DFT results

compound, symmetry, case, method, remark, DOS near EF (about ±0.2 eV) [states/eV per atom]
ordered MoAs0.5P0.5(010) surface, Pmc21, 12.8 Å film, DFT (LDA), -, 0.607
Sn4Ge3, C2/m, -, DFT-r2SCAN, doubtful, 0.430